First-principles data

amorphous InGaZnO4 (a-InGaZnO4), O atom (bonded to 1 In, 2 Ga and 1 Zn; 3.09 Å from the defect) at an O vacancy (charge 0; the missing O was bonded to 2 Ga and 1 Zn; nearest metals Ga at 1.6 Å, Ga at 1.6 Å, Zn at 2.0 Å, Zn at 3.8 Å and In at 3.8 Å) by HSE06 on r²SCAN geometries (remark: such values missed their lab check; a learned potential made the glass) → ¹⁷O QCC (C_Q) 3.01 MHz